Crystal & Space group & Case & Theory & Remark & Result \\
\hline
argutite (GeO$_{2}$) & - & W at an interstitial site & DD-RSH-CAM & the guest may have taken a host atom's site; this charge state isn't settled & nearest-neighbor W-O distance (charge state +6) 1.76 Å; nearest-neighbor W-O distance (charge state +5) 1.83 Å \\
ZrO2 & P42/nmc & interstitial W & HSE06 & this charge state isn't settled & nearest-neighbor W-O distance (charge state +6) 1.84 Å; nearest-neighbor W-O distance (charge state +5) 1.94 Å; nearest-neighbor W-O distance (charge state +4) 2.09 Å; nearest-neighbor W-O distance (charge state +2) 2.11 Å \\